First-principles data

With DFT (PBEsol), we obtain for orthorhombic MgSiN2 in Pna21 (-1% biaxial strain in the (100) plane) a volume per atom of 10.5 Å³/atom.
Calculations on InGaO3 in P63/mmc (on the lattice of LuGaO3) with PBE0@PBE yield a computed direct gap Eg,dir of 3.511 eV. Experimentally, unstrained InGaO3 (β-Ga2O3 type, C2/m) has a band gap of 3.3 eV (approximate).